First-principles data

Mg3WO6 [R-3], (01-12) surface by DFT-r2SCAN => surface energy 1.17 J/m²
Ir6SrB4 [P6/mmm, #191] by r²SCAN, Reuss's bound at 300 K => Reuss bulk modulus at 300 K by r2SCAN 219.4 GPa
La2Sc2O [P-3m1], (01-11) surface by DFT-r2SCAN => work function 2.88 eV
CoHo3O6 [R-3, #148], temperature: 300 by DFT-HSE06 => lattice thermal conductivity in its best direction at 300 K by the Boltzmann equation in HSE06 12.16 W/(m K), mean lattice thermal conductivity with one isotope of each element at 300 K by the Boltzmann equation in HSE06 11.10 W/(m K), share of the heat-carrying phonons' scattering that is by four-phonon collisions at 300 K by the Boltzmann equation in HSE06 2.2 %, free path beyond which half of the heat is carried at 300 K by the Boltzmann equation in HSE06 151.2 nm, lattice thermal conductivity along a at 300 K by the Boltzmann equation in HSE06 12.16 W/(m K), lattice thermal conductivity along b at 300 K by the Boltzmann equation in HSE06 12.16 W/(m K)
Hf3NaN4 [P63/mmc, #194] by DFT-PBEsol => shear modulus 97 GPa, Young's modulus 244 GPa
Ti2MgO4 [I41/a, #88] by Meep, on r²SCAN+U with the gap of HSE06 => wire-grid extinction ratio at 193 nm 14.3 dB, wire-grid transmittance at 193 nm 44 %
(110)-oriented Bi3Pd12Mn surface [Im-3m, #229] by DFT-r2SCAN => work function 4.31 eV
RbSbB2O6 [Pmn21, #31] by DFT-HSE06 => formation energy -2.07 eV per atom
NiBiTe [P213, #198] by Meep, on r²SCAN+rVV10 => wire-grid extinction ratio at 193 nm 14.7 dB, wire-grid transmittance at 193 nm 27 %
Sc4TiN5 [I4/mmm] by anisotropic Eliashberg theory in r²SCAN => superconducting temperature by anisotropic Eliashberg theory in r2SCAN, with any correction for spin-orbit coupling 13.0 K
Fe3NiN [Pm-3m] by DFT-r2SCAN => density 7.47 g/cm³, energy above competing phases 57 meV/atom, cohesive energy 4.74 eV/atom, states at Fermi level 0.73 per eV per atom
Cd3CaO4 [Imm2, #44] by DFT-r2SCAN => net magnetic moment 0.00 μB per atom
Ba2SiTe4 [P21/m, #11] by G0W0@r²SCAN (with r²SCAN's spin-orbit coupling added) => calculated least direct gap by G0W0 with spin-orbit coupling 2.35 eV, calculated excess of the least direct gap over the band gap by G0W0 with spin-orbit coupling 0.06 eV
IrSr4O6 [R-3c, #167] by r²SCAN with the gap of HSE06, with independent particles => film's extinction coefficient k at 248 nm 0.24, film's refractive index n at 248 nm 2.10
BiSn2Ba2 [P4/mbm, #127] by Meep, on r²SCAN+rVV10 => wire-grid extinction ratio at 193 nm 10.1 dB, wire-grid transmittance at 193 nm 25 %
GdCrO3 [Pnma], (121) surface by r²SCAN+U => ionization potential 5.44 eV